DFT results

Li2In (space group Cmcm) (r2SCAN structure, axes c < a < b) was studied in r²SCAN, where its product ρλ of resistivity and mean free path (constant mean free path, along a) equals 16.1 ×10⁻¹⁶ Ω m², its product ρλ of resistivity and mean free path (constant mean free path, along b) equals 22.1 ×10⁻¹⁶ Ω m², its product ρλ of resistivity and mean free path (constant mean free path, along c) equals 12.1 ×10⁻¹⁶ Ω m² and its product ρλ of resistivity and mean free path (constant mean free path, from the conductivity's mean over directions) equals 15.8 ×10⁻¹⁶ Ω m².